DFT results

r2SCAN gives AlGa₃Se₆ (P1) a volume of 25.4 Å3/atom. MS0 predicts that Sr3Hf3Sb2P4 (P-1) (on the lattice of Ba3Hf3Sb2P4) has an average DOS within approximately ±0.4 eV of the Fermi level of 0.164 states/eV per atom. MGGAC predicts that V₅Cu (Cmmm) has an average DOS within approximately ±0.2 eV of the Fermi level of 0.998 states/eV per atom. r2SCAN predicts that CuAl₅ (C2/m) has a ⟨d_NN⟩ (Cu site, 12-fold coordination) of 2.768 angstrom. r²SCAN+rVV10 gives TiZrC (P3m1) an average DOS within approximately ±0.2 eV of the Fermi level of 0.636 states/eV per atom, a mean carrier speed at the Fermi energy of 2.931 10⁵ m/s, a polarization-averaged intraband plasma energy of 3.316 eV, a Drude ħω_p (ab-plane component) of 3.718 eV, a c-axis Drude plasma frequency of 2.309 eV and a mean ρ_0 × λ over crystal directions of 17.09 10⁻¹⁶ Ω m². r2SCAN gives HgZn₃S₃Se (R3m) an electron effective mass of 0.14 mₑ. PBEsol gives Ti₂WNi (P4/mmm) (remark: without LO-TO splitting) a highest phonon wavenumber at q = 0 (without LO–TO splitting) of 306 cm⁻¹. HSE06 predicts that SrAgO₂ (Cmmm) has an average DOS within approximately ±0.2 eV of the Fermi level of 0.069 states/eV per atom. mBJ gives AgCd2GaTe4 (I-42m) a directional harmonic mean hole mass ⟨1/m_h*⟩⁻¹ of 0.365 mₑ. r2SCAN predicts that InAl3N3P (P3m1) has an average DOS within approximately ±0.2 eV of the Fermi level of 0.064 states/eV per atom. r²SCAN+D3(BJ)+SOC gives InGaTe₃ (Cmc2₁) a volume of 32.3 Å3/atom. rVV10 predicts that ScClIBr (C2) has a directional harmonic mean hole mass ⟨1/m_h*⟩⁻¹ of 1.000 mₑ, a modulus of rigidity (Hill average) of 6.65 GPa, a VRH-averaged elastic modulus E of 17.29 GPa, a maximum phonon frequency at Γ (simulation cell) of 300.4 cm⁻¹, a mixing energy relative to ScClI₂ and ScClBr₂ in the C2/m structure of 3.863 meV per atom and a Poisson's ratio (Hill) of 0.301.